| Compound | Symmetry | Case | Functional | Remark | Result |
|---|---|---|---|---|---|
| pristine Al-terminated (111) surface of CsCl-type RuAl | - | p(1×1) cell | LAK + Boltzmann transport | the same calculation in r2SCAN missed its lab check on pure metals | diffusivity of surface scattering, 1 - p (0 if perfectly specular) 0.637; thickness-normalised excess resistivity Δρ·d for one surface of a thick film 7.49 μΩ cm nm; diffuse scattering fraction 1 - p before relaxation (0 for specular scattering) 0.620; surface-scattering contribution to the resistivity–thickness product per surface, thick-film limit, for fully diffuse scattering (p = 0) 11.76 μΩ cm nm |
| InGaZnO₄ | P2/m | vacancy–vacancy defect pair (Vac_In–Vac_O), cation-ordered, In site with 6 O neighbours (mean 2.19 Å) and O site with 3 In + 1 Zn neighbours (mean 2.12 Å), moment 1 μB in charge state +2 and 2 μB in charge state +1, metastable configuration at charge +1 | HISS | one charge is never the lowest (negative U); from an extrapolated curve; such values missed their lab check | relaxation energy in charge state +1, from the equilibrium geometry of charge state +2 0.91 eV; HR factor, q = +1, starting at the q = +2 geometry 41 |
| rearranged configuration of F-bearing a-SiO₂ after HF adsorption at 2.8 molecules/nm² | - | removal of one surface atom as SiF4(g), 1.45 nm² surface cell | r²SCAN+rVV10 | not checked against measurements; a rebuilt layer, which a real surface needn't reach; an upper bound; one patch of a glass that a learned potential made | energy of removal at the most favourable site found, using surface ligands where any are needed 1.74 eV |
| the gas-phase dissociative electron attachment e⁻ + WHCl4 → WCl4⁻ + H | - | - | B2GP-PLYP-D3(BJ)//ωB97X-D3(BJ) | not checked against measurements | thermochemical onset at 0 K -0.22 eV |
| freestanding corundum-type Al₂O₃ (α phase, R-3c) nanosheet with (0001) faces and a thickness of 8 cation layers | - | hkl for a 4.8 × 4.8 × 13.0 Å cell, adsorbate-free, in-plane cell optimized, areas quoted as cleaved | r²SCAN+rVV10 | not checked against measurements | interlayer separation Δz between cation planes 1 and 2 (plane 1 at the surface, two-face average) 1.700 Å; interlayer separation Δz between cation planes 2 and 3 (plane 1 at the surface, two-face average) 2.221 Å; interlayer separation Δz between cation planes 3 and 4 (plane 1 at the surface, two-face average) 2.168 Å; interlayer separation Δz between cation planes 4 and 5 (plane 1 at the surface, two-face average) 2.140 Å |
| amorphous Si₃N₄ functionalized with NH₂ (4.3/nm²) and NH (4.3/nm²) | - | etch step (*N)3SiF + HF(g) + NH3(g) → (*N)2SiF2 + *NH + NH3(g) (HF breaking the Si-N back bond, with NH3 as the proton's relay), at the silicon atom that originally has one 1.60 Å Si-F bond and 1.73, 1.76 and 1.78 Å Si-N bonds, losing the 1.73 Å bond, 1.16 nm² per cell | HSE06-D3(BJ)//r²SCAN+rVV10 | one patch of a glass that a learned potential made; one site of one small amorphous model; the surface is metastable, as it has a lower form | theoretical band gap of the thin slab before the reaction step, including surface states 4.56 eV; vacuum-aligned HOMO level of the starting slab -5.57 eV; lowest unoccupied orbital energy of the initial slab on the absolute vacuum scale -1.00 eV |
| AlMe3 adsorbed on Si(111) with one F on each top Si atom | - | non-dissociative adsorption, θ = 0.87 nm⁻² | ωB97M-V//r²SCAN+rVV10 | not checked against measurements; an idealized termination; counts from the monomer, though the vapour can be largely dimers | E_ad (negative values indicate attraction to the surface) -0.39 eV |
| aqueous [Ru(NH₂OH)₂(OH)(H₂O)₃]²⁺ ion | - | octahedral, doublet, ligand bound by 2 amine N, protonated at O on N ×2; ligand, in any protonation state: hydroxylamine | B3LYP-D4/C-PCM with no outer waters | - | highest vibrational wavenumber in the harmonic approximation 3801 cm-1 |
| gas-phase dissociation AlCl(NMe2)2 → Al(NMe2)2 + Cl | - | - | ωB97M-V//ωB97X-D3(BJ) | not checked against measurements | 0 K bond dissociation energy 5.37 eV |
| Ir(cyclo[CCHCHCHCH]) adsorbed on Al/Ir-terminated IrAl(110) | - | - | rev-vdW-DF2 | - | net charge of the adsorbed species by Bader analysis -0.68 e; work-function difference between the surface with and without the adsorbate, one adsorbate per 1.02 nm² -1.15 eV; highest harmonic vibrational frequency of the adsorbate 3152 cm-1 |
| CH₃O* → CH₃* + O* on Si/Ti-terminated Ti₅Si₃(0001) | - | - | harmonic transition-state theory on rev-vdW-DF2 | this method missed its lab check on barriers; the program warned about an electronic state | log10 of the forward rate coefficient in s⁻¹ at 200 °C 4.7; log10 of the forward rate coefficient in s⁻¹ at 300 °C 6.2; log10 of the forward rate coefficient in s⁻¹ at 400 °C 7.3 |
| clean molybdenum (110) surface | - | reaction Ru(tmm)(CO)3 → Ru(tmm)(CO)3* (between the inhibitors; Ru(tmm)(CO)3 = tricarbonyl(trimethylenemethane)ruthenium) at a full inhibitor layer of ethanol (bound by EtOH → C2H5O* + ½ H2; 5.9 per nm²), 1.54 nm² supercell | optB88-vdW//r²SCAN+rVV10 | not checked against measurements; the inhibitors move aside, over an unknown barrier | reaction energy from the separated reactants to the adsorbed products -2.08 eV |
| LaB₆ | Pm-3m | r2SCAN-relaxed structure | HSE06 + Boltzmann transport with a constant mean free path | the same calculation in r2SCAN missed its lab check | Hall carrier concentration n_H at 295 K (from the magnitude of the mean R_H) 1.44 ×10²² cm⁻³; 295 K Hall mobility per nm of MFP 2.85 cm² V⁻¹ s⁻¹ |
| La-doped HfO₂/SiO₂ gate stack on Si(001) | - | O atom (bonded to 2 Si at 1.64 to 1.66 Å with an angle of 145°; 1.7 Å from the defect's centre; 0.1 Å into the Si from the Si/SiO2 interface at the channel's upper face) at a Si dangling bond (backed by two Si and one O) (charge 0; spin moment 1 μB; 0.5 Å into the Si from the Si/SiO2 interface at the channel's upper face) in a stack | r²SCAN ΔSCF on HSE06 geometries | atoms' shifts narrowly missed their lab check; one small model of the interface; the mean of any spin-split line; includes this model's interface dipole | E_B(O 1s) − mean E_B(O 1s, interior of defect-free a-SiO₂ on the upper channel face) -1.21 eV |
| an isolated pair of neutral C and K atoms | - | lowest electronic state found, classical scattering by the repulsive part of the potential, by centre-of-mass energy | scalar-relativistic PBE0 | not checked against measurements | momentum-transfer cross section at 100 eV 2.05 Å²; momentum-transfer cross section at 300 eV 1.12 Å²; momentum-transfer cross section at 1000 eV 0.451 Å²; momentum-transfer cross section at 3000 eV 0.174 Å² |
| CuCl⁻ formation by gas-phase elimination of atomic H from CuHCl⁻ | - | - | ωB97M-V//ωB97X-D3(BJ) | not checked against measurements; the double hybrid and the other functionals disagree | dissociation energy at 0 K 3.61 eV |
| hydroxylated (010) face of beta-Ga₂O₃ bearing 5.8 terminal and 5.8 bridging OH groups per square nanometer | - | C atom (in C2H6Ga; bonded to 3 H and Ga; one of 2 alike) of the adsorbed product of the step O-H* + GaMe3 → O-GaMe2* + CH4, coverage 0.73 × 10¹⁴ cm⁻² | PBEsol ΔSCF on r²SCAN+rVV10 geometries | not checked against measurements; the product may have lower forms | C 1s binding energy shift with respect to C bound to 3 H and one Ga in gaseous trimethylgallium -1.18 eV |
| wz-AlN:Mg,Ta with 16.7% Mg and 8.33% Ta as percentages of all cation sites | - | zero stress, single Al₃₆Mg₈Ta₄N₄₈ SQS, lowest-energy unconstrained switching path found, 48 f.u. reversed | HSE06 on r²SCAN+rVV10 geometries | - | theoretical energy gap (at the transition state) 3.00 eV |
| the gas-phase dissociative electron attachment e⁻ + SiPhF2 → SiPhF⁻ + F | - | - | PBE0-D3(BJ)//ωB97X-D3(BJ) | not checked against measurements | thermochemical onset at 0 K 4.08 eV |
| HfO₂(-111) (monoclinic, chlorinated surface, 9.2 Cl/nm²) | - | reaction HfH* + Cl* + H2(g) → HfH2* + HCl(g) at a top Hf atom (originally bonded to 4 O and 3 Cl), 1.31 nm² surface cell | RPBE//r²SCAN+rVV10 | not checked against measurements; includes the strain of a crowded layer; may include a rearrangement of the surface | reaction energy of the ligand's uptake -0.65 eV |
| AlMe3 adsorbed on bare tetragonal SrTiO3(001), SrO-ended | - | non-dissociative adsorption, θ = 0.83 nm⁻² | rev-vdW-DF2//r²SCAN+rVV10 | not checked against measurements; the real surface's reconstruction is left out | E(adsorbate/surface) − E(surface) − ½E(Al2Me6) -2.36 eV |
| clean Si0.75Ge0.25(001)-2×1 | - | reaction Si2H6(g) → Si2H5* + H* (dissociative adsorption) at the two atoms of one dimer (bare Si and bare Si), 2.41 nm² cell | r²SCAN+rVV10 | one random arrangement of the alloy | zero-point vibrational contribution to the activation energy out of the adsorbed precursor state -0.02 eV; zero-point correction to E_TS, with the separated reactants as the zero of energy 0.00 eV; change in the pre-reaction adsorption energy on including ZPE 0.02 eV; ZPE contribution to the overall reaction energy, from the separated reactants to the product 0.04 eV |
| W(110) slab, initially bare, with H surface coverage of 7.1 atoms per square nanometre | - | reaction H(g) → H(surface), 0.85 nm² surface cell | rev-vdW-DF2//r²SCAN+rVV10 | r2SCAN+rVV10 missed its lab check | avg. reaction energy, zero to current coverage -3.15 eV |
| dissociation of adsorbed CH₂N into adsorbed CH₂ and adsorbed N on the Ru/Si-terminated (110) surface of CsCl-type RuSi | - | - | harmonic transition-state theory on optB88-vdW//rev-vdW-DF2 | the same calculation in rev-vdW-DF2 missed its lab check on barriers | log10 of the forward rate coefficient in s⁻¹ at 200 °C -8.4; log10 of the forward rate coefficient in s⁻¹ at 300 °C -4.7; log10 of the forward rate coefficient in s⁻¹ at 400 °C -2.0; log10(k_rev/s⁻¹) at 300 °C, per site at unit coverages 2.8 |
| clean (0001) surface of titanium | - | etch step CH3F(g) → CH3 (on 3 Ti) + F (on 3 Ti) (CH3F breaking its C-F bond), 1.19 nm² surface cell | rev-vdW-DF2//r²SCAN+rVV10 | not checked against measurements; its electronic state is in doubt; r2SCAN+rVV10's magnetism here may be an artefact | activation barrier relative to the adsorbed state 0.25 eV; relative energy of the transition state, with the separated reactants as zero -0.21 eV; reverse reaction barrier 4.02 eV |
| amorphous In-Ga-Zn oxide (In:Ga:Zn = 2:1:2) | - | In atom (bonded to 5 O; 3.82 Å from the defect) at interstitial H (charge -1; as a hydroxyl; nearest metals In at 2.6 Å, In at 2.6 Å, Zn at 2.7 Å, Zn at 2.8 Å and Zn at 3.0 Å) | HSE06 on r²SCAN geometries | such values missed their lab check, which had only other elements; a learned potential made the glass; it may ionize in a larger cell; metals trap two of the electrons, and in HSE06 such forms are almost never as stable as charge +1; includes a lasting rearrangement of the glass | ¹¹⁵In nuclear quadrupole coupling constant (C_Q) 245 MHz |
| adsorbate-free Co(0001) | - | surface Co atom (bonded to 9 Co, and to Si of the adsorbate; 0.1 Å below the adsorbate-free surface's top heavy atom) beside reacted Si2Cl6 (split into Cl3Si2 (on Co) and 3 × Cl (on Co)), coverage 1.19 × 10¹⁴ cm⁻² | r²SCAN on r²SCAN+rVV10 geometries | other products may be lower | ground-state partial charge on Co from Bader analysis -0.27 e; atoms-in-molecules (AIM) charge on Co with the core vacancy present and its charge counted -0.30 e; spin magnetic moment localised on the cobalt site in the ground state (GS) 1.47 Bohr magnetons; Co atomic spin moment (core-hole state) 0.27 Bohr magnetons |
| Gd,Sc-codoped polar orthorhombic (Pca2_1) Hf₀.₅Zr₀.₅O₂ with Gd on 6.25% and Sc on 6.25% of the cation sites and compensating vacancies on 3.12% of the O sites | - | 0 GPa, one Hf₁₄Zr₁₄Gd₂Sc₂O₆₂ quasirandom supercell, spatially uniform +P to −P switching, cross-plane oxygen motion through Pbcm | r²SCAN+rVV10 | this method missed its lab check; the polar phase is strongly distorted; real films switch at far lower fields | intrinsic coercive field for forward switching, from the steepest slope of the energy path 19.1 MV/cm; E_c (intrinsic, max. path slope, backward) 23.1 MV/cm |
| bare Ru(0001) | - | reaction Ru(tmm)(CO)3 → Ru(tmm)(CO)2* + CO* (Ru(tmm)(CO)3 = tricarbonyl(trimethylenemethane)ruthenium) at a full inhibitor layer of trichloro(propyl)silane (bound by Si(nPr)Cl3 → SiC3H7Cl* + 2 Cl*; 1.3 per nm²), 1.57 nm² cell | rev-vdW-DF2//r²SCAN+rVV10 | not checked against measurements; the inhibitors move aside, over an unknown barrier | reaction energy from the separated reactants to the adsorbed products -3.03 eV |
| [BiCl₃(H₂O)₃](aq) | - | singlet state, octahedral geometry | B3LYP-D4/C-PCM with no outer waters | - | min. bond length (Bi-Cl) 2.605 Å; max. Bi-Cl bond distance 2.616 Å; shortest bismuth–water bond length 2.666 Å; d_max(Bi–OH2) 2.687 Å |
| Al7BN8 | Cm | interstitial Na, an ordered alloy | DFT-r2SCAN | - | Bader charge of the Na atom in charge state +1 0.79 e; Bader charge of the Na atom in charge state 0 0.80 e |
| M-phase (P21/c) ZrO₂ (-101) film with 8 layers of metal ions and vacuum on both sides | - | 1 NH₃ adsorbed on each surface per 35 Å² cell | r²SCAN+rVV10 | not checked against measurements | surface stress along the 5.23 Å cell edge (tensile positive) -1.61 N/m; surface stress ⊥ 5.23 Å cell edge (+ tensile, − compressive) 4.10 N/m; magnitude of the shear component of the surface stress along the 5.23 Å axis 0.00 N/m |